Formula, Symmetry, System, Theory, Result
Mg10Ir19B16, I-43m, "(211) surface, ending in 2 B over Mg6Ir2 and, on the other side, ending in B over B and Mg2Ir2", DFT (r2SCAN), average surface energy 1.93 J m-2; half the trace of the mean surface stress tensor (tensile positive) 1.1 N/m
ZnO (zinc(II) oxide), P6₃mc, "(10-10) slab, ZnO-terminated, with ZnO beneath", DFT (r2SCAN), average surface energy 1.47 J m-2; E − E_VBM of occupied surface states 0.96 eV; half the trace of the mean surface stress tensor (tensile positive) -0.4 N/m
CaAuGa, Pnma, "(100) surface, ending in half a plane of Ca over Ca and, on the other side, ending in half a plane of Ca over Ga", DFT (r2SCAN), average surface energy 1.02 J m-2; half the trace of the mean surface stress tensor (tensile positive) 0.4 N/m
InSn₂Sb, I-42d, "(001) slab, terminated by a half layer of Sn, with InSb beneath", r²SCAN+rVV10, average surface energy 0.63 J m-2; half the trace of the mean surface stress tensor (tensile positive) 0.8 N/m